DFT results

## SrZrO2Se [No. 123], in the SrZrO2S lattice
LDA results
computed E_g: 1.81 eV